the reaction cyclo[C(CHCH3)CCHCHCH]* → cyclo[C(CHCH2)CCHCHCH]* + H* on Ru(10-15) was studied in RPBE//rev-vdW-DF2 (remark: not checked against measurements), where its energy change of the surface reaction, each species adsorbed on its own equals -0.53 eV.